Computed values

We ran PET-OMat-S (machine-learned potential) on monoclinic Rh2FeSe6 (C2/m) (remark: without LO-TO splitting) and found that its highest zone-center phonon frequency is 271 cm⁻¹.
When triclinic C5H8BrIN2OSe (P-1) is calculated with SevenNet-l3i5+D3(BJ) (machine-learned potential), the formation energy is -0.30 eV per atom.
We ran PET-OMat-S (machine-learned potential) on Ir5Al (P4/mmm) and found that its formation energy is 0.06 eV per atom.
We ran HSE12 on tetragonal WMn2Zn (P4/mmm) (remark: doubtful) and found that its volume is 15.7 Å³ per atom.
When tetragonal Ba2Sc2O5 (P4/mmm) (under 6 GPa pressure) is calculated with HSE06 (remark: doubtful: two programs disagree under PBEsol), the computed band gap is 3.04 eV.
When orthorhombic Mo3WTe8 (Imm2) is calculated with r2SCAN+rVV10 (remark: doubtful: two programs disagree under rev-vdW-DF2), the hole mass (harmonic mean over directions) is 1.359 m_e.
When tetragonal SnCl2F (I4/mmm) (under 2 GPa pressure) is calculated with HSE06, the mean electron effective mass is 0.29 electron masses.
We ran r2SCAN on tetragonal CaPdAgSn2 (I-4m2) and found that its density is 6.904 g/cm³, its mean distance to the nearest neighbour is 2.860 Å, its lattice constant a is 4.580 Å, its lattice constant c is 11.28 Å and its mean distance from the Sn site to its 5 nearest neighbours is 2.715 Å.
We ran r2SCAN on monoclinic CoPdNi2Si4 (Pm) ((001)-plane biaxial strain: +1.5%) and found that its computed band gap is 0.00 eV.
When rhombohedral Mg2Cd5Te7 (R3m) is calculated with HSE12s, the computed band gap is 1.90 eV.
We ran LMBJ on P2-sodium cobalt oxide (shear strain of +3% between the [1-100] and [0001] directions) (remark: doubtful) and found that its mean electron effective mass is 1.95 electron masses.
When Mg2IrZnO6 (R3) (+4.5% shear strain between [11-20] and [0001]) is calculated with OFR2, the density of states within about 0.2 eV of the Fermi level is 0.703 states/eV per atom.
We ran PBEsol on tetragonal TaMn2In (P4/mmm) and found that its density of states within about 0.2 eV of the Fermi level is 0.923 states/eV per atom, its mean Fermi velocity is 2.204 10⁵ m/s, its spin polarisation near the Fermi level is -31.79 % and its largest spin moment on one atom is 1.706 μB.
We ran PET-OMat-S+D3(BJ) (machine-learned potential) on Ag2B2S3Se (C2) (C2 order with 54% unlike pairs) and found that its volume is 16.3 Å³ per atom.
We ran MACE-MPA-0 (machine-learned potential) on tetragonal VTa2Si2 (P4/mbm) and found that its shear modulus (Hill average) is 126.2 GPa, its Young's modulus (Hill average) is 318.4 GPa, its elastic constant C11 is 353.5 GPa, its elastic constant C12 is 160.4 GPa, its elastic constant C13 is 155.6 GPa and its elastic constant C33 is 351.5 GPa.
We ran rev-vdW-DF2 on trigonal Hf4SnS9Se (P3m1) and found that its computed smallest direct gap is 1.316 eV.